Calculated properties

Formula, Space group, System, Functional, Volume [Å³/atom]
FeCo4Pt8, C2/m, at 8 GPa, DFT (r2SCAN), 14